First-principles data

compound & symmetry & system & method & remark & result & experiment \\
\hline
NiCu2 & - & (111) film, about 13 Å thick, with Ta for the outermost Cu & PBE & - & density of states within about 0.2 eV of the Fermi level 0.867 states/eV per atom; spin polarisation near the Fermi level 14.96 %; largest spin moment on one atom 0.392 μB & - \\
Al4N3As & Amm2 & - & PBE & - & volume 13.3 Å³ per atom & - \\
monoclinic W4S3O5 & Cm, No. 8 & freestanding sheet, 2-layer & r²SCAN+rVV10 & - & hole mass (harmonic mean over directions) 0.816 m_e & - \\
B33 ZrNi & - & (001) facet, slab thickness = 6.1 Å & PW91 & - & density of states within about 0.2 eV of the Fermi level 1.060 states/eV per atom & - \\
α-quartz GeO2 & P3121 & (0001) surface, 11.6 Å film & PBE & - & electron affinity 4.98 eV & - \\
rhombohedral ordered CaSe0.5Te0.5 & R-3m, No. 166 & (11-20) facet, slab thickness = 6.5 Å & PBE & - & electron affinity 2.96 eV & - \\
orthorhombic CdB4Sn & Pmmm, No. 47 & Li(Cd) defect, 1 of 4 replaced & PBEsol & - & substitution energy -1.73 eV & - \\
orthorhombic tridymite (SiO2) & C2221, No. 20 & (110) facet, slab thickness = 4.4 Å & revPBE+D3(BJ) & - & surface energy 0.87 J/m² & SiO2 (amorphous): mean surface energy 0.259 J/m² (296 K, surface enthalpy, dried precipitated silica gel, heat of solution calorimetry) \\
trigonal ordered Mg0.25Zn0.75S0.5Se0.5 & P3m1, No. 156 & Se(i)^{0} defect, calculated in a cell of 32 atoms & HSE06@PBE & - & calculated widest gap near the Fermi level 2.414 eV; calculated gap between filled and empty levels 2.414 eV & - \\
hexagonal-diamond Ge & P63/mmc & (10-10) surface, 6.9 Å film, hydrogen-capped & PBEsol & - & electron affinity 3.57 eV & - \\
rhombohedral ordered Na0.5Li0.5Ta0.5Nb0.5O3 & R3, No. 146 & - & PBEsol & - & elastic Debye temperature 500.9 K & - \\
rocksalt TaC & Fm-3m, No. 225 & - & r2SCAN & - & density of states within about 0.4 eV of the Fermi level 0.294 states/eV per atom & - \\
rhombohedral Sb2SSeTe & R3m, No. 160 & freestanding sheet, 1 ML & HSE06@PBE & doubtful & ionization potential 5.70 eV & - \\
monoclinic Pb3Sn2S3Se2 & Cm, No. 8 & v(Pb)^{0} defect (site 2 of 3), pure-element reservoirs, 30-atom supercell & PBEsol & - & formation energy 1.60 eV & - \\
monoclinic NbWTe4 & Cm, No. 8 & freestanding sheet, 2-layer & rVV10 & - & work function 5.10 eV & - \\
tetragonal Ga2AlAs3 & P-4m2, No. 115 & Al(i)^{0} defect, calculated in a cell of 24 atoms & vdW-DF2 & doubtful & net spin moment of the cell 0.078 μB; largest spin moment on one atom 0.026 μB & - \\